r2SCAN meta-GGA predicts that N on O's site in β-Ga2O3 [C2/m] (on the O site with 3 Ga neighbours at a mean 1.91 Å, net spin 1 μB at charge +4 and 0 μB at charge +3) (remark: it has rearranged away from the named sites; the same atoms are lower as another defect; one charge is never the lowest (negative U); the spin is unsure; the host also self-traps holes; such barriers missed their lab check, and real ones can be far lower) has a classical thermal barrier for hole capture from the 1D configuration-coordinate model, starting charge state +3 of 0.32 eV.

r2SCAN meta-GGA predicts that Bi on Ge's site next to a vacancy of Ge in diamond-cubic Ge [Fd-3m] (net spin 1 μB at charge -2 and 0 μB at charge -3) (remark: depends on the cell's size; one charge would lose its carrier to a band; such barriers missed their lab check, and real ones can be far lower) has a classical electron-capture energy barrier from the crossing of the configuration-coordinate curves, initial charge -2 of 0.02 eV, a Marcus barrier for conduction-band electron capture by the -2 charge state of 0.02 eV and a Marcus activation energy for hole capture by the defect in charge state -3 of 1.74 eV.

DD-r2SCAN gives an interstitial chlorine atom paired with sulfur on a lattice site in Si (net spin 0 μB at charge +1 and 1 μB at charge 0) (remark: it has rearranged away from the named sites; one vibration describes it poorly; from an extrapolated curve; such barriers missed their lab check, and real ones can be far lower) a classical electron-capture energy barrier from the crossing of the configuration-coordinate curves, initial charge +1 of 0.00 eV and a Marcus barrier for conduction-band electron capture by the +1 charge state of 0.00 eV.

HSE06 hybrid DFT predicts that an oxygen-site vacancy paired with nitrogen at the oxygen position in InGaZnO₄ [P2/m, no. 10] (with its cations ordered, on the O site with 2 Ga + 2 Zn neighbours at a mean 2.03 Å and the O site with 3 In + 1 Zn neighbours at a mean 2.12 Å, net spin 0 μB at charge +3 and 1 μB at charge +2) (remark: one charge is never the lowest (negative U); a lower electronic state was found; the pair isn't bound at some charges; an unsure charge correction; one vibration describes it poorly; from an extrapolated curve; such barriers missed their lab check, and real ones can be far lower) has a classical electron-capture energy barrier from the crossing of the configuration-coordinate curves, initial charge +3 of 0.78 eV.

DD-r2SCAN predicts that W on Hf's site in HfZrO4 [Pc] (net spin 1 μB at charge +1 and 2 μB at charge 0) (remark: the host also self-traps holes; from an extrapolated curve; such barriers missed their lab check, and real ones can be far lower) has a classical thermal barrier for hole capture from the 1D configuration-coordinate model, starting charge state 0 of 2.04 eV.

r2SCAN meta-GGA predicts that chromium at the indium position in bixbyite In₂O₃ (on the In site with 6 O neighbours at a mean 2.18 Å, net spin 2 μB at charge +1 and 3 μB at charge 0, in a metastable form at charge +1) (remark: such barriers missed their lab check, and real ones can be far lower) has a classical electron-capture energy barrier from the crossing of the configuration-coordinate curves, initial charge +1 of 0.01 eV.

DD-r2SCAN gives interstitial nitrogen in β-Si₃N₄ (net spin 1 μB at charge -2 and 0 μB at charge -3, in a metastable form at charge -3) (remark: one charge is never the lowest (negative U); such barriers missed their lab check, and real ones can be far lower) a classical electron-capture energy barrier from the crossing of the configuration-coordinate curves, initial charge -2 of 0.10 eV, a Marcus barrier for conduction-band electron capture by the -2 charge state of 0.13 eV and a Marcus activation energy for hole capture by the defect in charge state -3 of 1.92 eV.

HISS gives molybdenum at the hafnium position in monoclinic HfO₂ [P2₁/c, no. 14] (net spin 0 μB at charge +2 and 1 μB at charge +1) (remark: the host also self-traps holes; such barriers missed their lab check, and real ones can be far lower) a classical thermal barrier for hole capture from the 1D configuration-coordinate model, starting charge state +1 of 0.39 eV and a Marcus activation energy for hole capture by the defect in charge state +1 of 0.30 eV.

HISS predicts that B on Si's site in 4H-SiC [P63mc] (on the hexagonal site of Si, net spin 1 μB at charge 0 and 0 μB at charge -1) (remark: the carrier changes its orbital on the way; such barriers missed their lab check, and real ones can be far lower) has a classical electron-capture energy barrier from the crossing of the configuration-coordinate curves, initial charge 0 of 1.59 eV.

HISS gives a boron-site vacancy in zinc-blende BAs (net spin 2 μB at charge -1 and 1 μB at charge -2) (remark: the spin is unsure; the carrier changes its orbital on the way; from an extrapolated curve; such barriers missed their lab check, and real ones can be far lower) a classical electron-capture energy barrier from the crossing of the configuration-coordinate curves, initial charge -1 of 0.82 eV.

r2SCAN meta-GGA predicts that Co on Zr's site in monoclinic ZrO2 [P21/c] (net spin 4 μB at charge -1 and 3 μB at charge -2) (remark: the host also self-traps holes; from an extrapolated curve; such barriers missed their lab check, and real ones can be far lower) has a classical thermal barrier for hole capture from the 1D configuration-coordinate model, starting charge state -2 of 0.31 eV.

r2SCAN meta-GGA predicts that P on Si's site next to a vacancy of O in α-quartz SiO2 [P3221] (net spin 0 μB at charge +3 and 1 μB at charge +2, in a metastable form at charge +3) (remark: the pair isn't bound at some charges; an unsure charge correction; the carrier changes its orbital on the way; one charge would lose its carrier to a band; from an extrapolated curve; such barriers missed their lab check, and real ones can be far lower) has a classical electron-capture energy barrier from the crossing of the configuration-coordinate curves, initial charge +3 of 0.83 eV, a Marcus barrier for conduction-band electron capture by the +3 charge state of 1.80 eV and a Marcus activation energy for hole capture by the defect in charge state +2 of 0.99 eV.

HSE06 hybrid DFT gives Re on Ga's site in wurtzite GaN [P63mc] (net spin 1 μB at charge +3 and 2 μB at charge +2) (remark: such barriers missed their lab check, and real ones can be far lower) a classical electron-capture energy barrier from the crossing of the configuration-coordinate curves, initial charge +3 of 1.99 eV, a Marcus barrier for conduction-band electron capture by the +3 charge state of 1.85 eV, a classical thermal barrier for hole capture from the 1D configuration-coordinate model, starting charge state +2 of 0.01 eV and a Marcus activation energy for hole capture by the defect in charge state +2 of 0.01 eV.

r2SCAN meta-GGA predicts that gallium at the phosphorus position in InP (net spin 1 μB at charge -1 and 0 μB at charge -2) (remark: from an extrapolated curve; such barriers missed their lab check, and real ones can be far lower) has a classical thermal barrier for hole capture from the 1D configuration-coordinate model, starting charge state -2 of 0.65 eV.

HSE06 hybrid DFT predicts that interstitial C in wurtzite AlN [P63mc] (net spin 1 μB at charge +1 and 2 μB at charge 0) (remark: the spin is unsure; such barriers missed their lab check, and real ones can be far lower) has a classical electron-capture energy barrier from the crossing of the configuration-coordinate curves, initial charge +1 of 1.58 eV, a Marcus barrier for conduction-band electron capture by the +1 charge state of 0.68 eV and a Marcus activation energy for hole capture by the defect in charge state 0 of 0.71 eV.

DD-r2SCAN gives an oxygen-site vacancy in α-Al₂O₃ (net spin 1 μB at charge -1 and 0 μB at charge -2) (remark: one charge is never the lowest (negative U); a lower electronic state was found; such barriers missed their lab check, and real ones can be far lower) a classical electron-capture energy barrier from the crossing of the configuration-coordinate curves, initial charge -1 of 0.05 eV and a Marcus barrier for conduction-band electron capture by the -1 charge state of 0.04 eV.

DD-r2SCAN predicts that rhenium at the gallium position in GaAs (net spin 1 μB at charge +1 and 0 μB at charge 0) (remark: from an extrapolated curve; such barriers missed their lab check, and real ones can be far lower) has a classical thermal barrier for hole capture from the 1D configuration-coordinate model, starting charge state 0 of 0.22 eV.

DD-r2SCAN predicts that an interstitial hydrogen atom in sinoite (Si₂N₂O) (net spin 0 μB at charge +1 and 1 μB at charge 0) (remark: a lower electronic state was found; one charge is never the lowest (negative U); the carrier changes its orbital on the way; one vibration describes it poorly; such barriers missed their lab check, and real ones can be far lower) has a classical thermal barrier for hole capture from the 1D configuration-coordinate model, starting charge state 0 of 0.01 eV.

HSE06 hybrid DFT gives Ti on Ge's site in rutile GeO2 [P42/mnm] (net spin 0 μB at charge 0 and 1 μB at charge -1) (remark: such barriers missed their lab check, and real ones can be far lower) a classical electron-capture energy barrier from the crossing of the configuration-coordinate curves, initial charge 0 of 0.12 eV, a Marcus barrier for conduction-band electron capture by the 0 charge state of 0.12 eV, a classical thermal barrier for hole capture from the 1D configuration-coordinate model, starting charge state -1 of 2.18 eV and a Marcus activation energy for hole capture by the defect in charge state -1 of 2.18 eV.

DD-r2SCAN predicts that Pd on Zn's site in wurtzite ZnO [P63mc] (net spin 3 μB at charge +1 and 2 μB at charge 0) (remark: from an extrapolated curve; such barriers missed their lab check, and real ones can be far lower) has a classical electron-capture energy barrier from the crossing of the configuration-coordinate curves, initial charge +1 of 0.31 eV.